Task: estimate the HSE result for Au substituting for Pt (site 1 of 3) in Pt3Si (C2/m) (1 in 24).
Answer: ΔE$_{sub}$ 1.1 eV

Task: estimate the HSE result for a (11$\bar{2}$0)-oriented hexagonal ordered Zr$_{0.5}$Ti$_{0.5}$As surface (P6$_3$mc) (5.5 Å film) (remark: doubtful: it includes the strain energy of another functional's geometry).
Answer: surface energy 1.5 J/m2

Q: What does HSE give for a (100)-oriented tetragonal ordered Mg$_{0.4}$Zn$_{0.6}$S$_{0.8}$Se$_{0.2}$ surface (I$\bar{4}$m2) (3.9 Å film)?
A: The ionization energy is 6.8 eV.

Q: What does r²SCAN give for the (11-20) surface of Ti2FeCoSb2 (R3m) (8.2 Å film)?
A: The max. atomic spin moment m$_s$ is 3.011 μ_B.

Q: What does HSE give for Sc3Co2RhPt6 (C2/m) (remark: doubtful)?
A: The enthalpy of mixing ΔH$_{mix}$ from the P4/mmm end members ScRhPt$_2$ and ScCoPt$_2$ is -30.32 meV per atom.

Task: estimate the r²SCAN result for the (11-20) surface of MnPbTeO6 (P312) (5.1 Å film) (remark: not the ground state).
Answer: conduction band minimum below the vacuum level 5.3 eV

Task: estimate the DFT-LDA result for S-site Te (site 2 of 2) in monoclinic AgY$_4$SeS$_2$ (P2/m) (1 in 8).
Answer: density of states within about 0.4 eV of the Fermi energy 0.543 states/eV per atom

Task: estimate the r²SCAN result for PdPtNi3GeSi3 (Pm).
Answer: density of states within about 0.4 eV of the Fermi energy 0.348 states/eV per atom and enthalpy of mixing ΔH$_{mix}$ from the Amm2 end members Pd$_2$Ni$_3$GeSi$_3$ and Pt$_2$Ni$_3$GeSi$_3$ -4.794 meV per atom

Q: What does r2SCAN+D3(BJ) give for a (11$\bar{2}$0)-oriented rhombohedral magnesium hafnium arsenide MgHfAs$_2$ surface (R$\bar{3}$m) (7.6 Å film)?
A: The ionization energy is 4.6 eV.

Task: estimate the r2SCAN+rVV10 result for Al-site Au in cubic intermetallic Mn$_2$CoAl (F$\bar{4}$3m) (25% Au) (remark: doubtful: the run may have ended in a false, metastable or unconverged electronic or spin state).
Answer: cell spin magnetic moment 32.02 μ_B and max. atomic spin moment m$_s$ 3.572 μ_B

Q: What does PET-MAD-S 1.6 (machine-learned potential) give for monoclinic intermetallic Au$_4$In$_4$SnBi$_3$ (Pm)?
A: The ΔE$_f$ is -0.2 eV per atom.

Task: estimate the r²SCAN result for P substituting for Ge (site 5 of 6) in Ge6C (C2/m) (1 in 24).
Answer: ΔE$_{sub}$ 0.1 eV